First-principles data

When Zn4S3O (space group No. 215) is calculated with GGA-PBE, the formation energy per atom is -0.89 eV per atom. When 3R-NbS2 (space group No. 160) is calculated with PBE+D3(BJ), the formation energy per atom is -1.19 eV per atom. In the lab, NbS2 (phase not stated) shows a formation enthalpy of -356 kJ/mol (298.15 K). When Ca2MgP2O8 (space group No. 166) is calculated with MACE-MPA-0 (machine-learned potential), the formation energy per atom is -2.86 eV per atom. We ran SevenNet-0 (machine-learned potential) on CsKH2F4 (space group I422) and found that its formation energy per atom is -2.26 eV per atom. We ran PET-MAD-S 1.6 (machine-learned potential) on Zr4NbC3N2 (space group Imm2) and found that its formation energy per atom is -1.37 eV per atom. When ordered Hf0.5Zr0.5N (space group No. 12) is calculated with BLYP (remark: doubtful: it includes the strain energy of another functional's geometry), the formation energy per atom is -1.66 eV per atom. We ran DFT-LDA on SiGe (space group R-3m) (remark: doubtful: it includes the strain energy of another functional's geometry) and found that its formation energy per atom is 0.02 eV per atom. We ran PET-OMAD-S (machine-learned potential) on ordered K0.4Na0.6Cl (space group No. 139) and found that its formation energy per atom is -1.87 eV per atom. We ran r2SCAN+D3(BJ) on a two-dimensional (2D) nanosheet of Sb2Se2Te (space group No. 160) (1 layer) (remark: doubtful: it includes the strain energy of another functional's geometry) and found that its formation energy per atom is -0.17 eV per atom. We ran GGA-PBE on Zr3Te2S (space group No. 155) and found that its formation energy per atom is -1.05 eV per atom. When Co3Tc (space group Pm-3m) is calculated with MACE-MPA-0 (machine-learned potential), the formation energy per atom is 0.12 eV per atom. When K5Ca2Bi3 (space group No. 139) is calculated with PET-OMAD-S (machine-learned potential), the formation energy per atom is -0.55 eV per atom.